{"formula": "Li4SrBi2", "sg": "R-3m", "case": "(11-20) face, film 4.8 angstroms in thickness", "xc": "r²SCAN", "CBM depth below vacuum [eV]": 2.49}
{"formula": "B2 CoAl", "sg": "Pm-3m", "case": "Pb incorporated on the Al sublattice (PbAl), sublattice concentration 1/16", "xc": "r2SCAN+SOC", "energy of substitution [eV]": 4.14}
{"formula": "TaMo", "sg": "P4/nmm", "case": "(100) face, film 6.4 angstroms in thickness", "xc": "HSE06", "remark": "doubtful: it includes the strain energy of another functional's geometry", "γ_surf [J/m2]": 3.58}
{"formula": "NiRhF6", "sg": "R-3", "case": "(10-10) face, film 5.7 angstroms in thickness", "xc": "HSE12s", "remark": "doubtful: this k-mesh is coarse for a metal", "ionisation energy [eV]": 10.47}
{"formula": "KNbO3", "sg": "Pm", "case": "La incorporated on the Nb sublattice (LaNb), sublattice concentration 1/6", "xc": "r²SCAN", "energy of substitution [eV]": 4.28}
{"formula": "Pd2InSb", "sg": "P21/c", "case": "(010) face, film 9.4 angstroms in thickness", "xc": "LDA", "remark": "doubtful", "density of states within about 0.2 eV of the Fermi energy [states/eV per atom]": 0.500}
{"formula": "W3B", "sg": "Cmcm", "case": "neutral H in an interstitial position (H_i), in the boron-rich limit, using a cell of 24 atoms", "xc": "PBEsol", "E_f [eV]": -0.14}
{"formula": "3R-CuAlO2", "case": "Ag incorporated on the Al sublattice (AgAl), sublattice concentration 1/16", "xc": "vdW-DF2", "remark": "doubtful: it includes the strain energy of another functional's geometry", "energy of substitution [eV]": 8.95}
{"formula": "WC-type HfS", "sg": "P-6m2", "case": "O substituting for S, 1 in 18", "xc": "PBEsol", "density of states within about 0.4 eV of the Fermi energy [states/eV per atom]": 0.116}
{"formula": "L12 AuCu3", "sg": "Pm-3m", "case": "(311) face, film 5.6 angstroms in thickness", "xc": "r2SCAN+SOC", "remark": "doubtful: it includes the strain energy of another functional's geometry", "γ_surf [J/m2]": 1.63}
{"formula": "pyrite-type GeN2", "case": "Te incorporated on the Ge sublattice (TeGe), sublattice concentration 1/8", "xc": "HSE06", "remark": "doubtful: it includes the strain energy of another functional's geometry", "energy of substitution [eV]": 5.91}
{"formula": "Ni4Bi2Sb2AsP3", "sg": "P1", "xc": "r²SCAN", "mass density [g/cm^3]": 8.326, "nearest-neighbor distance averaged over all atoms [Å]": 2.413, "a-axis lattice constant [Å]": 5.960, "lattice parameter b [Å]": 5.964, "cell parameter along the c axis [Å]": 5.974, "mean As–neighbor distance (3 nearest neighbors) [Å]": 2.377}
{"formula": "ordered InP0.75As0.25", "case": "(11-20)-oriented film, slab thickness ca. 10 Å, Miller indices {110} in the underlying cubic lattice, Sb substitution at the outermost As positions", "xc": "PBEsol+D3(BJ)", "CBM depth below vacuum [eV]": 4.04}
{"formula": "RhZn2Al6", "sg": "P-62m", "case": "(10-10) face, film 6.1 angstroms in thickness", "xc": "r²SCAN", "γ_surf [J/m2]": 0.98}
{"formula": "BiAsS3", "sg": "Pnma", "case": "(001) face, film 6.5 angstroms in thickness", "xc": "HISS", "ionisation energy [eV]": 6.52}
{"formula": "Zr6C5O", "sg": "C2/m", "xc": "LDA", "density of states within about 0.4 eV of the Fermi energy [states/eV per atom]": 0.228}
{"formula": "AgIn2Te3I", "sg": "P1", "case": "neutral In vacancy (next to 4 Te), 28-atom cell", "xc": "PBEsol", "mean radial shift ⟨Δr⟩ of the defect's first neighbours (negative if inward) [Å]": -0.553, "largest displacement magnitude among host-lattice atoms [Å]": 0.902}
{"formula": "MnCoPd2Ni8", "sg": "P-1", "xc": "HSE06", "computed VBM–CBM gap [eV]": 0.00}
{"formula": "monoclinic fergusonite LuNbO4", "case": "(110) face, film 9.3 angstroms in thickness", "xc": "r²SCAN", "ionisation energy [eV]": 5.79}
{"formula": "CaLa2Cu4Si4", "sg": "Immm", "case": "neutral antisite Cu on the Si sublattice (CuSi) (3-fold site), supercell of 33 atoms", "xc": "r2SCAN+SOC", "density of states within about 0.4 eV of the Fermi energy [states/eV per atom]": 0.434}
{"formula": "LaYAg2", "sg": "Fm-3m", "case": "Pt incorporated on the Ag sublattice (PtAg), sublattice concentration 1/16", "xc": "r2SCAN+D3(BJ)-ATM", "density of states within about 0.4 eV of the Fermi energy [states/eV per atom]": 0.799}
{"formula": "LuTaO4", "sg": "P2/c", "xc": "HSE06", "remark": "doubtful: this method may have relaxed the cell to another structure than the given one", "computed largest eigenvalue gap in the neighborhood of the Fermi level [eV]": 6.070, "computed occupied-unoccupied gap [eV]": 6.070}
{"formula": "Ni4Al", "sg": "Imma", "case": "(100) face, film 7.6 angstroms in thickness", "xc": "HSE06", "remark": "doubtful", "work function Φ [eV]": 4.57}
{"formula": "ordered Ge3.5Si3.5C", "sg": "P1", "case": "B incorporated on the C sublattice (BC) (next to 4 Si), sublattice concentration 1/4", "xc": "r²SCAN", "energy of substitution [eV]": -1.09}